Relaxed structures from a DFT study of a Ga vacancy near the interface of Al2SiO5 on GaN(0001)

They can include metastable forms and reference structures, such as a clean host or a free molecule. Learned potentials proposed many of the starting structures, and made any amorphous part.

A periodic cell (Al30Ga74H4N75O76Si15, charge -1, net moment 2 μB), relaxed in HSE06:
274
Lattice="11.4785 0 0 -0.4415 11.47 0 0.5053 -0.5656 23.5528" pbc="T T T"
N 3.582 0.929 0.045
N 7.227 8.598 0.048
N 0.463 1.658 0.07
N 2.677 3.962 0.073
N 8.066 5.54 0.07
N 10.273 7.837 0.078
N 0.993 10.129 0.054
N 9.376 10.861 0.089
Ga 8.454 0.717 0.506
Ga 5.38 1.502 0.515
Ga 3.628 7.526 0.492
Ga 7.559 3.725 0.557
Ga 4.499 4.504 0.641
Ga 1.415 5.287 0.639
Ga 9.86 5.996 0.63
Ga 6.667 6.805 0.601
Ga 5.841 9.827 0.568
Ga 2.817 10.559 0.607
Ga 2.242 2.204 0.712
Ga 10.682 2.995 0.662
Ga 0.58 8.322 0.669
Ga 8.924 9.072 0.736
Ga -0.335 11.376 0.731
N 3.422 7.742 2.43
N 8.474 0.676 2.487
N 5.412 1.417 2.484
N 7.602 3.72 2.519
N 4.484 4.378 2.503
N 6.96 6.871 2.51
N 5.85 9.875 2.535
N 2.269 2.18 2.627
N 10.684 2.968 2.604
N 1.421 5.283 2.584
N 9.83 6.024 2.584
N 0.547 8.326 2.601
N 2.756 10.623 2.566
N -0.347 11.368 2.645
N 8.947 9.101 2.65
Ga 6.716 0.188 3.18
Ga 3.647 0.945 3.195
Ga 8.904 2.456 3.183
Ga 5.801 3.261 3.161
Ga 2.802 4.013 3.192
Ga 11.152 4.75 3.225
Ga 8.059 5.469 3.22
Ga 10.262 7.806 3.244
Ga 4.099 9.372 3.214
Ga 1.006 10.108 3.244
Ga 9.355 10.896 3.236
Ga 0.529 1.693 3.261
Ga 1.854 7.026 3.264
Ga 7.153 8.628 3.251
N 6.724 0.179 5.143
N 8.926 2.46 5.141
N 5.84 3.226 5.128
N 3.633 0.933 5.159
N 0.539 1.693 5.207
N 2.745 3.99 5.159
N 11.148 4.757 5.171
N 8.056 5.518 5.159
N 4.96 6.316 5.236
N 1.868 7.063 5.192
N 10.269 7.828 5.19
N 7.165 8.604 5.18
N 4.074 9.363 5.157
N 0.991 10.12 5.192
N 9.369 10.89 5.182
Ga 4.529 4.564 5.716
Ga 11.578 -0.089 5.834
Ga 8.483 0.689 5.799
Ga 5.394 1.466 5.775
Ga 2.32 2.221 5.805
Ga 10.689 2.976 5.79
Ga 7.589 3.734 5.771
Ga 1.447 5.266 5.798
Ga 9.82 6.033 5.784
Ga 6.676 6.792 5.758
Ga 3.677 7.545 5.782
Ga 0.562 8.34 5.832
Ga 8.929 9.099 5.807
Ga 5.83 9.866 5.806
Ga 2.759 10.624 5.822
N 5.385 1.46 7.73
N 10.698 2.978 7.744
N 7.605 3.733 7.729
N 4.503 4.502 7.726
N 1.438 5.277 7.749
N 9.838 6.039 7.729
N 6.729 6.807 7.742
N 11.569 -0.094 7.802
N 8.498 0.689 7.751
N 2.305 2.205 7.783
N 3.633 7.582 7.759
N 0.566 8.361 7.787
N 8.935 9.1 7.761
N 5.828 9.872 7.759
N 2.747 10.622 7.791
Ga 6.716 0.199 8.347
Ga 8.054 5.537 8.307
Ga 3.643 0.929 8.404
Ga 0.528 1.7 8.389
Ga 8.936 2.477 8.373
Ga 5.817 3.254 8.352
Ga 2.764 4.008 8.379
Ga 11.159 4.761 8.354
Ga 4.947 6.283 8.354
Ga 1.894 7.062 8.387
Ga 10.276 7.826 8.365
Ga 7.158 8.58 8.367
Ga 4.067 9.329 8.43
Ga 9.351 10.872 8.426
Ga 0.993 10.139 8.47
N 8.079 5.546 10.239
N 6.713 0.231 10.274
N 8.952 2.493 10.338
N 5.818 3.266 10.309
N 11.169 4.756 10.31
N 4.94 6.261 10.344
N 1.893 7.056 10.326
N 10.309 7.815 10.305
N 7.146 8.575 10.313
N 3.64 0.92 10.381
N 0.506 1.695 10.36
N 2.739 4.006 10.359
N 4.071 9.305 10.388
N 9.31 10.863 10.409
N 0.979 10.174 10.491
Ga 7.599 3.795 10.847
Ga 9.832 6.04 10.847
Ga 5.404 1.473 10.933
Ga 2.29 2.209 10.88
Ga 1.435 5.302 10.95
Ga 6.716 6.776 10.872
Ga 0.584 8.324 10.943
Ga 5.845 9.888 10.899
Ga 11.487 -0.059 11.043
Ga 8.44 0.72 10.959
Ga 10.703 3.009 10.971
Ga 4.5 4.512 11.023
Ga 8.912 9.021 11.002
Ga 3.643 7.519 11.096
Ga 2.817 10.598 11.109
H 9.041 8.668 12.49
O 6 10.349 12.614
O 2.233 2.095 12.746
O 7.573 3.834 12.699
O 9.795 5.676 12.696
O 6.851 6.413 12.666
O 8.342 1.095 12.832
O 5.453 1.827 12.798
O 0.96 8.189 12.759
O 11.082 0.386 12.901
O 11.107 3.165 12.883
O 4.158 4.167 12.907
O 1.183 5.462 12.856
O 3.562 7.082 12.882
O 3.289 10.473 12.884
Al 7.108 2.272 13.411
Al 0.616 1.784 13.51
Al 11.142 4.839 13.479
Al 8.194 5.435 13.491
Al 3.864 2.252 13.596
Al 2.149 6.665 13.776
Al 9.501 0.2 13.883
O 8.142 10.106 14.002
Si 6.457 10.084 14.094
Si 0.554 8.825 14.186
Al 6.361 7.049 14.264
Si 4.276 4.776 14.433
Si 2.866 10.816 14.38
O 10.498 8.891 14.479
O 1.337 10.206 14.45
O 8.133 7.046 14.604
O 5.957 8.652 14.619
O 3.452 0.914 14.654
O 5.556 5.614 14.826
Al 8.836 8.644 14.835
O 8.75 4.496 14.874
O 7.109 2.407 15.084
O 4.092 3.265 15.127
O 2.951 5.519 15.091
O 1.156 7.542 15.076
O 6.484 -0.286 15.167
O 0.78 1.714 15.183
O 11.193 5.255 15.256
O 9.716 0.763 15.465
O 3.556 10.296 15.835
Si 9.766 4.765 16.02
Al 0.104 6.76 16.43
O 8.618 9.248 16.405
Al 5.616 -0.367 16.648
Al 1.074 0.832 16.572
Si 6.673 2.439 16.578
Al 3.633 2.402 16.729
O 5.307 1.521 16.831
O 10.107 3.373 16.832
O 1.769 3.515 16.944
O 0.781 10.589 16.882
Al 9.487 1.366 17.014
Al 2.78 5.044 16.953
O 9.704 6.116 16.953
O 6.592 3.887 17.225
O 2.696 0.989 17.302
O 1.47 6.185 17.411
O 11.174 8.16 17.393
Al 2.664 10.646 17.386
O 7.77 1.607 17.528
Al 11.711 3.244 17.674
O 3.998 3.882 17.74
O 3.892 6.608 17.69
O 6.715 6.771 17.751
Si 8.152 9.702 17.824
O 6.542 10.134 17.767
O 11.31 1.393 17.869
Si 0.404 9.43 17.97
O 9.373 -0.28 18.227
Al 8.437 6.726 18.23
O 2.034 9.058 18.188
O 4.22 10.805 18.206
Al 2.416 7.323 18.448
Si 5.319 6.89 18.526
Al 5.547 4.071 18.601
O 8.459 8.44 18.801
O 11.316 4.101 19.125
Al 10.752 0.159 19.25
Al 5.447 10.057 19.214
O 11.25 10.206 19.199
O 8.842 5.302 19.265
O 4.965 8.302 19.262
Al 7.541 1.733 19.399
O 9.174 2.536 19.414
O 5.362 5.578 19.548
O 6.192 2.809 19.636
Si 9.773 4.075 19.643
O 7.097 0.081 19.981
O 2.056 6.958 20.047
O 10.683 0.9 20.902
O 5.347 10.014 21.069
O 1.727 -0.384 21.317
O 7.679 1.997 21.326
O 1.411 2.562 21.315
O 10.136 3.797 21.269
O 2.313 4.72 21.3
O 9.385 7.3 21.312
O 6.342 7.486 21.346
O 8.027 9.834 21.342
O 4.604 2.622 21.405
O 2.915 9.041 21.364
Si 6.235 2.936 21.531
O 6.684 4.481 21.491
Al 5.649 5.867 21.513
O 0.28 6.02 21.479
Si 2.396 6.348 21.494
O 4.034 6.68 21.5
Al 4.596 8.437 21.535
O 0.227 8.637 21.471
Si 6.75 10.788 21.484
Al 9.442 2.137 21.552
Al 0.462 4.225 21.602
Al 7.919 8.123 21.71
Al 0.828 0.988 21.773
Al 3.046 3.205 21.798
Si 1.512 9.584 21.836
Si 10.867 7.307 21.878
H 4.036 0.372 22.58
H 8.542 4.977 22.605
H 9.887 10.216 22.626
N 7.174 -0.347 23.251
N 9.464 1.924 23.439
N 6.314 2.686 23.399
N 2.297 6.517 23.357
N 11.679 4.165 23.528
N 5.459 5.707 23.523
N 4.626 8.746 23.485

A periodic cell (Al30Ga74H4N75O76Si15, charge -2, net moment 1 μB), relaxed in HSE06:
274
Lattice="11.4785 0 0 -0.4415 11.47 0 0.5053 -0.5656 23.5528" pbc="T T T"
N 7.228 8.606 0.045
N 3.587 0.925 0.051
N 0.468 1.656 0.074
N 2.679 3.96 0.074
N 8.067 5.539 0.066
N 10.272 7.836 0.078
N 0.996 10.127 0.058
N 9.379 10.86 0.093
Ga 8.458 0.713 0.517
Ga 5.386 1.506 0.521
Ga 3.644 7.517 0.508
Ga 7.562 3.738 0.568
Ga 4.507 4.514 0.647
Ga 1.416 5.284 0.645
Ga 9.848 5.995 0.646
Ga 5.85 9.82 0.581
Ga 2.822 10.556 0.618
Ga 2.249 2.204 0.718
Ga 10.688 2.994 0.674
Ga 6.682 6.81 0.713
Ga 0.579 8.316 0.673
Ga -0.334 11.373 0.737
Ga 8.917 9.066 0.754
N 3.419 7.74 2.436
N 8.482 0.684 2.494
N 5.421 1.414 2.488
N 7.605 3.73 2.522
N 4.468 4.341 2.498
N 5.862 9.876 2.539
N 2.268 2.168 2.633
N 10.69 2.965 2.612
N 1.427 5.275 2.59
N 9.851 6.015 2.591
N 6.864 6.855 2.557
N 0.554 8.323 2.604
N 2.764 10.618 2.574
N 8.968 9.122 2.659
N -0.338 11.369 2.65
Ga 6.725 0.178 3.179
Ga 3.657 0.942 3.193
Ga 8.901 2.472 3.182
Ga 5.81 3.269 3.159
Ga 2.799 4 3.195
Ga 11.149 4.753 3.228
Ga 8.001 5.546 3.184
Ga 10.254 7.802 3.235
Ga 7.156 8.547 3.214
Ga 4.119 9.361 3.212
Ga 1.011 10.104 3.244
Ga 9.359 10.896 3.238
Ga 0.53 1.688 3.265
Ga 1.855 7.019 3.267
N 6.725 0.177 5.147
N 8.925 2.46 5.145
N 5.839 3.222 5.133
N 3.635 0.93 5.163
N 0.538 1.689 5.215
N 2.738 3.98 5.166
N 11.149 4.754 5.179
N 8.056 5.519 5.158
N 1.861 7.06 5.197
N 10.268 7.827 5.191
N 7.166 8.602 5.177
N 4.074 9.358 5.16
N 0.991 10.118 5.197
N 9.371 10.892 5.189
N 4.936 6.302 5.304
Ga 4.522 4.55 5.725
Ga 6.669 6.789 5.723
Ga 11.577 -0.094 5.834
Ga 8.483 0.689 5.795
Ga 5.397 1.462 5.772
Ga 2.318 2.214 5.805
Ga 10.687 2.975 5.788
Ga 7.59 3.744 5.759
Ga 1.445 5.262 5.798
Ga 9.811 6.031 5.773
Ga 3.667 7.545 5.789
Ga 0.555 8.336 5.828
Ga 8.92 9.095 5.795
Ga 5.838 9.856 5.794
Ga 2.762 10.62 5.818
N 5.384 1.456 7.733
N 10.697 2.975 7.748
N 7.603 3.731 7.729
N 4.498 4.488 7.741
N 9.838 6.038 7.729
N 6.729 6.807 7.739
N 11.567 -0.096 7.808
N 8.497 0.688 7.754
N 2.302 2.2 7.789
N 1.437 5.275 7.755
N 3.623 7.587 7.772
N 0.562 8.36 7.79
N 8.934 9.1 7.761
N 5.826 9.87 7.758
N 2.745 10.621 7.793
Ga 6.715 0.194 8.342
Ga 5.818 3.249 8.35
Ga 11.155 4.761 8.349
Ga 8.05 5.538 8.295
Ga 4.946 6.281 8.328
Ga 3.642 0.926 8.402
Ga 0.525 1.697 8.388
Ga 8.933 2.477 8.368
Ga 2.76 4.003 8.381
Ga 1.889 7.062 8.388
Ga 10.271 7.825 8.358
Ga 7.156 8.576 8.357
Ga 4.067 9.33 8.429
Ga 9.349 10.868 8.422
Ga 0.992 10.137 8.467
N 8.077 5.545 10.235
N 6.711 0.23 10.274
N 8.951 2.492 10.338
N 5.818 3.263 10.311
N 11.167 4.755 10.31
N 4.937 6.26 10.337
N 1.889 7.055 10.33
N 10.307 7.815 10.305
N 7.144 8.575 10.31
N 3.638 0.919 10.384
N 0.503 1.693 10.364
N 2.735 4.003 10.364
N 4.07 9.306 10.391
N 9.308 10.862 10.412
N 0.977 10.173 10.496
Ga 7.598 3.796 10.841
Ga 9.829 6.04 10.839
Ga 5.403 1.472 10.93
Ga 2.288 2.207 10.88
Ga 1.433 5.3 10.947
Ga 6.712 6.775 10.86
Ga 0.581 8.323 10.942
Ga 5.845 9.887 10.895
Ga 11.483 -0.06 11.043
Ga 8.438 0.72 10.957
Ga 10.7 3.008 10.967
Ga 4.499 4.512 11.012
Ga 8.908 9.02 10.999
Ga 3.644 7.517 11.09
Ga 2.816 10.596 11.109
H 9.034 8.667 12.489
O 5.996 10.351 12.612
O 2.23 2.099 12.748
O 7.572 3.839 12.696
O 9.795 5.681 12.693
O 6.851 6.42 12.661
O 8.338 1.101 12.833
O 5.449 1.829 12.797
O 0.96 8.187 12.762
O 11.077 0.39 12.906
O 11.104 3.168 12.885
O 4.157 4.17 12.904
O 1.184 5.463 12.857
O 3.562 7.086 12.88
O 3.288 10.47 12.887
Al 7.102 2.279 13.407
Al 0.613 1.787 13.509
Al 11.141 4.844 13.474
Al 8.193 5.441 13.484
Al 3.862 2.257 13.595
Al 2.147 6.672 13.772
Al 9.496 0.212 13.889
O 8.139 10.115 13.998
Si 6.454 10.089 14.092
Si 0.553 8.827 14.187
Al 6.361 7.053 14.258
Si 4.273 4.781 14.428
O 1.334 10.21 14.447
Si 2.865 10.819 14.38
O 10.497 8.895 14.477
O 3.449 0.917 14.65
O 8.132 7.054 14.601
O 5.957 8.657 14.617
O 5.555 5.618 14.82
Al 8.833 8.653 14.832
O 8.746 4.506 14.871
O 7.093 2.417 15.078
O 4.087 3.271 15.125
O 2.952 5.528 15.089
O 1.155 7.546 15.079
O 6.479 -0.283 15.166
O 0.778 1.71 15.183
O 11.194 5.259 15.251
O 9.707 0.774 15.473
O 3.553 10.298 15.835
Si 9.767 4.769 16.012
Al 0.105 6.76 16.436
O 8.62 9.272 16.395
Al 1.067 0.82 16.568
Si 6.658 2.441 16.575
Al 5.618 -0.358 16.653
Al 3.615 2.413 16.731
O 5.29 1.526 16.823
O 10.113 3.37 16.807
O 1.783 3.517 16.926
O 9.708 6.118 16.948
O 0.782 10.579 16.878
Al 9.478 1.384 17.024
Al 2.792 5.056 16.956
O 6.585 3.889 17.222
O 2.689 0.987 17.299
O 1.474 6.189 17.413
O 11.174 8.16 17.398
Al 2.664 10.646 17.388
O 7.749 1.594 17.514
Al 0.241 3.241 17.649
O 3.998 3.884 17.744
O 3.893 6.605 17.684
O 6.722 6.77 17.744
Si 8.154 9.71 17.82
O 6.543 10.141 17.767
O 11.316 1.393 17.861
Si 0.404 9.43 17.976
O 9.371 -0.272 18.231
Al 8.441 6.723 18.235
O 2.035 9.058 18.194
O 4.22 10.809 18.206
Si 5.325 6.887 18.523
Al 2.425 7.324 18.458
Al 5.549 4.072 18.607
O 8.467 8.441 18.783
O 11.321 4.104 19.09
O 4.966 8.305 19.235
Al 5.447 10.056 19.217
O 11.248 10.216 19.195
Al 10.749 0.169 19.253
O 9.186 2.528 19.343
O 8.851 5.292 19.256
Al 7.549 1.735 19.397
O 5.365 5.58 19.541
O 6.194 2.802 19.628
Si 9.784 4.058 19.619
O 7.092 0.088 19.987
O 2.058 6.953 20.054
O 10.685 0.905 20.905
O 5.346 10.013 21.066
O 10.15 3.77 21.242
O 1.724 -0.389 21.317
O 7.705 2.021 21.307
O 1.417 2.56 21.314
O 2.315 4.721 21.303
O 9.384 7.311 21.303
O 6.341 7.497 21.338
O 8.026 9.832 21.328
O 4.61 2.629 21.399
O 2.92 9.042 21.366
Si 6.243 2.943 21.534
O 6.689 4.485 21.474
O 0.262 6.01 21.473
Si 2.411 6.348 21.502
O 4.043 6.682 21.496
O 0.235 8.629 21.471
Si 6.751 10.784 21.487
Al 9.454 2.131 21.588
Al 0.464 4.225 21.618
Al 5.665 5.876 21.558
Al 4.6 8.44 21.558
Al 7.918 8.124 21.73
Al 0.835 0.987 21.78
Al 3.051 3.207 21.802
Si 1.514 9.579 21.843
Si 10.862 7.303 21.881
H 4.043 0.365 22.586
H 8.526 4.99 22.602
H 9.889 10.213 22.63
N 7.179 -0.342 23.247
N 6.322 2.686 23.391
N 2.302 6.515 23.358
N 9.469 1.921 23.455
N 11.679 4.163 23.532
N 5.474 5.708 23.523
N 4.629 8.744 23.493

A periodic cell (Al30Ga74H4N75O76Si15, charge -3), relaxed in HSE06:
274
Lattice="11.4785 0 0 -0.4415 11.47 0 0.5053 -0.5656 23.5528" pbc="T T T"
N 3.585 0.925 0.056
N 0.471 1.654 0.078
N 2.681 3.963 0.072
N 8.067 5.533 0.067
N 10.27 7.83 0.076
N 7.225 8.607 0.055
N 0.996 10.122 0.064
N 9.379 10.856 0.101
Ga 8.453 0.7 0.534
Ga 5.383 1.508 0.522
Ga 7.559 3.739 0.579
Ga 4.511 4.526 0.647
Ga 1.419 5.294 0.642
Ga 9.849 5.994 0.648
Ga 3.653 7.529 0.633
Ga 5.844 9.816 0.6
Ga 2.822 10.549 0.647
Ga 2.254 2.21 0.726
Ga 10.698 2.993 0.688
Ga 6.674 6.805 0.727
Ga 0.588 8.307 0.686
Ga -0.331 11.368 0.744
Ga 8.918 9.057 0.764
N 8.475 0.679 2.506
N 5.426 1.411 2.489
N 7.608 3.724 2.53
N 4.477 4.309 2.49
N 3.449 7.71 2.466
N 5.847 9.873 2.548
N 2.263 2.188 2.639
N 10.691 2.966 2.623
N 1.426 5.287 2.585
N 9.853 6.008 2.594
N 6.891 6.846 2.562
N 0.508 8.329 2.61
N 2.751 10.661 2.588
N 8.948 9.123 2.668
N -0.346 11.374 2.657
Ga 6.713 0.163 3.182
Ga 3.651 0.955 3.194
Ga 8.903 2.466 3.185
Ga 5.815 3.256 3.161
Ga 2.8 4.025 3.186
Ga 11.164 4.762 3.227
Ga 8.014 5.539 3.188
Ga 1.912 7.061 3.224
Ga 10.242 7.804 3.235
Ga 7.133 8.544 3.214
Ga 4.069 9.298 3.174
Ga 1.013 10.095 3.233
Ga 9.356 10.891 3.24
Ga 0.533 1.689 3.266
N 5.843 3.216 5.139
N 6.724 0.175 5.154
N 3.634 0.938 5.171
N 0.538 1.689 5.221
N 8.927 2.458 5.151
N 2.74 3.985 5.166
N 11.152 4.753 5.183
N 8.062 5.514 5.166
N 1.857 7.063 5.19
N 10.26 7.826 5.199
N 7.162 8.601 5.184
N 4.068 9.361 5.157
N 0.987 10.119 5.198
N 9.369 10.892 5.195
N 4.947 6.291 5.364
Ga 4.523 4.541 5.725
Ga 6.679 6.788 5.724
Ga 11.578 -0.096 5.83
Ga 8.481 0.686 5.795
Ga 5.397 1.458 5.773
Ga 2.318 2.22 5.801
Ga 10.689 2.976 5.786
Ga 7.591 3.741 5.76
Ga 1.45 5.275 5.786
Ga 9.816 6.031 5.773
Ga 3.663 7.546 5.758
Ga 0.556 8.334 5.815
Ga 8.916 9.094 5.793
Ga 5.824 9.851 5.785
Ga 2.762 10.618 5.805
N 5.385 1.454 7.739
N 7.604 3.731 7.735
N 4.497 4.479 7.749
N 9.841 6.038 7.734
N 6.739 6.809 7.749
N 11.566 -0.095 7.811
N 8.497 0.688 7.759
N 2.3 2.202 7.792
N 10.697 2.976 7.752
N 1.438 5.277 7.754
N 3.621 7.59 7.767
N 0.56 8.363 7.79
N 8.934 9.102 7.765
N 5.825 9.87 7.76
N 2.743 10.624 7.793
Ga 6.715 0.191 8.34
Ga 5.819 3.247 8.35
Ga 11.159 4.762 8.344
Ga 8.053 5.538 8.295
Ga 4.946 6.284 8.3
Ga 3.64 0.926 8.397
Ga 0.525 1.697 8.385
Ga 8.934 2.476 8.367
Ga 2.758 4.004 8.377
Ga 1.891 7.065 8.378
Ga 10.272 7.828 8.354
Ga 7.156 8.579 8.356
Ga 4.065 9.33 8.419
Ga 9.349 10.869 8.422
Ga 0.992 10.137 8.461
N 8.079 5.546 10.238
N 6.713 0.231 10.277
N 8.952 2.492 10.342
N 5.821 3.263 10.313
N 11.169 4.756 10.311
N 4.937 6.261 10.329
N 1.889 7.058 10.327
N 10.307 7.818 10.307
N 7.145 8.578 10.314
N 3.637 0.92 10.385
N 0.502 1.694 10.367
N 2.734 4.004 10.364
N 4.071 9.308 10.389
N 9.308 10.864 10.416
N 0.976 10.175 10.501
Ga 7.599 3.797 10.838
Ga 9.831 6.043 10.834
Ga 5.402 1.473 10.926
Ga 2.288 2.209 10.877
Ga 1.435 5.304 10.941
Ga 6.71 6.776 10.853
Ga 0.583 8.325 10.939
Ga 5.844 9.888 10.893
Ga 11.482 -0.059 11.047
Ga 8.438 0.721 10.962
Ga 10.701 3.01 10.965
Ga 4.5 4.516 11.003
Ga 8.908 9.022 11.001
Ga 3.646 7.517 11.08
Ga 2.817 10.597 11.105
H 9.033 8.674 12.493
O 5.998 10.35 12.613
O 2.228 2.107 12.748
O 7.573 3.846 12.694
O 9.798 5.687 12.691
O 6.854 6.427 12.659
O 8.336 1.109 12.841
O 5.446 1.831 12.794
O 0.959 8.185 12.765
O 11.07 0.397 12.915
O 11.104 3.173 12.888
O 4.159 4.176 12.9
O 1.189 5.467 12.853
O 3.563 7.094 12.876
O 3.29 10.468 12.886
Al 7.097 2.287 13.402
Al 0.612 1.791 13.509
Al 11.146 4.851 13.467
Al 8.195 5.447 13.478
Al 3.861 2.263 13.592
Al 2.148 6.681 13.768
Al 9.492 0.231 13.911
O 8.14 10.128 14.004
Si 6.454 10.095 14.093
Si 0.553 8.83 14.188
Al 6.364 7.058 14.257
Si 4.272 4.787 14.423
O 1.332 10.217 14.441
Si 2.866 10.821 14.377
O 10.498 8.902 14.478
O 3.447 0.92 14.642
O 8.135 7.065 14.599
O 5.962 8.661 14.62
O 5.554 5.624 14.816
Al 8.834 8.664 14.836
O 8.742 4.516 14.869
O 7.074 2.427 15.071
O 4.081 3.278 15.12
O 2.954 5.539 15.084
O 1.156 7.552 15.083
O 6.471 -0.279 15.166
O 0.778 1.704 15.183
O 11.198 5.265 15.242
O 9.696 0.793 15.498
O 3.549 10.298 15.833
Si 9.773 4.774 16.003
Al 0.11 6.76 16.443
O 8.628 9.294 16.395
Al 1.054 0.798 16.563
Si 6.637 2.435 16.567
Al 5.62 -0.35 16.66
Al 3.589 2.421 16.729
O 5.264 1.528 16.811
O 10.128 3.369 16.779
O 1.8 3.517 16.904
O 9.717 6.118 16.943
O 0.783 10.56 16.873
Al 2.805 5.067 16.959
Al 9.465 1.418 17.055
O 6.579 3.882 17.217
O 2.676 0.98 17.293
O 1.476 6.188 17.419
O 11.173 8.155 17.408
Al 2.664 10.641 17.388
O 7.712 1.565 17.494
Al 0.256 3.23 17.624
O 3.997 3.881 17.748
O 3.889 6.593 17.68
O 6.733 6.761 17.722
Si 8.155 9.716 17.824
O 6.544 10.147 17.769
O 11.328 1.388 17.855
Si 0.406 9.424 17.985
O 9.363 -0.267 18.249
Al 8.445 6.713 18.239
O 2.036 9.053 18.203
O 4.218 10.811 18.206
Si 5.337 6.879 18.506
Al 2.43 7.317 18.48
Al 5.55 4.066 18.609
O 8.468 8.437 18.772
O 11.33 4.091 19.061
O 9.199 2.508 19.224
O 8.861 5.269 19.241
O 4.972 8.303 19.187
Al 5.442 10.045 19.216
O 11.247 10.223 19.193
Al 10.747 0.178 19.259
Al 7.558 1.729 19.389
O 5.378 5.578 19.522
O 6.204 2.798 19.624
Si 9.792 4.025 19.588
O 7.077 0.096 19.999
O 2.042 6.941 20.072
O 10.684 0.903 20.913
O 5.343 9.999 21.06
O 10.15 3.717 21.206
O 1.718 -0.404 21.319
O 7.742 2.05 21.279
O 1.426 2.554 21.309
O 2.307 4.726 21.304
O 9.369 7.334 21.298
O 6.341 7.507 21.337
O 8.022 9.838 21.324
O 4.617 2.655 21.387
O 11.654 5.973 21.439
O 2.92 9.031 21.369
Si 6.255 2.955 21.527
O 6.7 4.496 21.462
Si 2.45 6.349 21.516
O 4.064 6.682 21.469
O 0.238 8.61 21.471
Si 6.742 10.78 21.491
Al 9.468 2.109 21.641
Al 0.456 4.223 21.618
Al 5.678 5.887 21.59
Al 4.599 8.44 21.61
Al 7.911 8.134 21.746
Al 0.846 0.982 21.786
Al 3.054 3.215 21.804
Si 10.848 7.289 21.878
Si 1.513 9.565 21.853
H 4.036 0.358 22.591
H 8.521 4.984 22.604
H 9.888 10.207 22.639
N 7.177 -0.336 23.245
N 2.299 6.515 23.339
N 6.33 2.685 23.377
N 9.471 1.912 23.486
N 11.676 4.155 23.528
N 5.47 5.719 23.523
N 4.633 8.749 23.504
